Calculated properties

With RPBE//rev-vdW-DF2, we obtain for the reaction Si2Cl6* → SiCl2SiCl3* + Cl* on Co/Si-terminated CoSi(100) precovered with 1.3 iPr-amd per nm² (1.56 nm² cell, iPr-amd: N,N'-diisopropylacetamidinate) (remark: the clean surface's cell may differ in width) an energy of the transition state less that on the clean surface, both relative to the gas of 1.22 eV.
Calculations on V_O with added H near the a-HfO₂/a-SiO₂ interface (5.5 Å into the a-HfO₂ from interface 1) with r2SCAN (remark: one site in one model; a lower structure may be missing; the passivant doesn't stay bonded at the defect; not checked against measurements) yield a binding energy (positive if bound) relative to interstitial H 3.8 Å into the amorphous HfO2 (Fermi level at the VBM of amorphous HfO2) of -0.03 eV.
Calculations on migration of the oxygen interstitial in molybdenum mononitride in Pnma (host N pushed off its site and replaced by O in the relaxed initial state) with r²SCAN+rVV10 on rescaled r²SCAN geometries (remark: not checked against measurements; the lowest interstitial has a host atom off its site, which may take a high barrier to reach; in the undisturbed crystal it would dissolve less, bind to vacancies much more strongly and perhaps move faster; the small cell strains the saddle, raising its energy; one hop wasn't confirmed by a DFT saddle, so a barrier may be higher; a lower path may have been missed; reaching this path from the most stable site may cost more) yield a migration barrier for diffusion in three dimensions (without zero-point energy) of 3.17 eV and a migration barrier for diffusion in three dimensions (with zero-point energy from r2SCAN) of 3.20 eV.
With r²SCAN+rVV10, we obtain for a surface O atom (bonded to 2 Sn, and to Zn of the adsorbate; 0.7 Å below the adsorbate-free surface's top heavy atom) beside the adsorbed product of the step O-H* + ZnEt2 → O-ZnEt* + C2H6 on hydroxylated rutile SnO2(110), with 4.7 terminal OH and 4.7 bridging OH per nm² (coverage 0.78 per nm²) (remark: the product may have lower forms) a bond length O-Sn of 2.04 Å and a bond length O-Zn (to the adsorbate) of 1.97 Å.
Calculations on ZnSe in F-43m (in tension along [110], other stresses relaxed) with r2SCAN yield a transverse strain (along [001], at 15% tensile strain) of -10.0 %, a transverse strain (along [001], at 17.5% tensile strain) of -11.8 %, a transverse strain (along [001], at 20% tensile strain) of -13.8 %, a transverse strain (along [001], at 22.5% tensile strain) of -15.7 %, a transverse strain (along [001], at 25% tensile strain) of -17.6 % and a transverse strain (along [001], at 27.5% tensile strain) of -19.4 %.
With LAK on r²SCAN geometries, we obtain for a Zn atom (bonded to 4 O; 3.79 Å from the defect) at an O vacancy with one H 4.2 Å away (charge -1; as H on metal; the missing O was bonded to 2 In and 2 Ga; the metals nearest to the vacant site are In at 1.6 Å, Zn at 1.8 Å, Ga at 1.9 Å, Ga at 3.1 Å and Ga at 3.6 Å) in amorphous In-Ga-Zn-O (In:Ga:Zn = 2:3:1) (remark: such values missed their lab check; a learned potential made the glass; it may ionize in a larger cell; metals trap two of the electrons, and in HSE06 such forms are almost never as stable as charge +1; the sign means little, as η is near 1) a quadrupole coupling C_Q of ⁶⁷Zn of -13.5 MHz.
Calculations on the band of the C-H stretch of CH3 bonded to N (the highest in wavenumber of 7 such; 2 modes per cell) at the reacting site after the step Ta(NMe2)5 → Ta(NMe2)4* + NMe2* on Ru(0001) with no preadsorbed species (supercell cross-section 1.0 nm²) with r²SCAN+rVV10 (remark: such values missed their lab check in r2SCAN+rVV10; the product may have lower forms) yield a harmonic wavenumber (intensity-weighted mean) of 3176 cm-1, an anharmonic wavenumber (Morse estimate) of 3044 cm-1 and a harmonic wavenumber with D in place of H of 2340 cm-1.
Calculations on the reaction Ti* + 4 CH3SH(g) → Ti vacancy holding 4 H + Ti(SCH3)4(g) at a top Ti atom (originally bonded to 5 O) on bare (110) surface of rutile TiO₂ (1.15 nm^2 surface supercell) with ωB97M-V//r²SCAN+rVV10 (remark: r2SCAN+rVV10 missed its lab check on which materials etch; sensitive to the slab's thickness) yield an overall reaction energy per atom removed of 0.85 eV.